DFT results

| Crystal | System | Method | Remark | A_iso(¹H) [MHz] | Smallest-magnitude principal value of the ¹H hyperfine tensor [MHz] | Principal value of A(¹H) with the second-largest magnitude [MHz] | ¹H HFCC (largest-magnitude principal component) [MHz] |
|---|---|---|---|---|---|---|---|
| amorphous In-Ga-Zn oxide (In:Ga:Zn = 2:3:1) | H atom (neighbours Zn at 1.75 Å (which has 4 O), Ga at 2.19 Å (4 O); nearest O at 2.02 and 2.40 Å) at interstitial H (charge 0; as H on metal; nearest metals Zn at 1.8 Å, Ga at 2.2 Å, In at 2.5 Å, Ga at 3.2 Å and Ga at 3.4 Å) | LAK on r2SCAN geometries | a learned potential made the glass; the structure isn't a minimum in HSE06; this form is never the stable one in HSE06 | 762 | 760 | 762 | 765 |